r2SCAN + spin-orbit coupling run on CaMg2Ni9 (R-3m) finished: magnetic anisotropy constant K = 0.27 MJ/m³, E_MCA = 0.029 meV per magnetic atom
r2SCAN + spin-orbit coupling run on Mn3Cr2V4 (P-3m1) finished: magnetic anisotropy constant K = -0.036 MJ/m³, E_MCA = -0.0029 meV per magnetic atom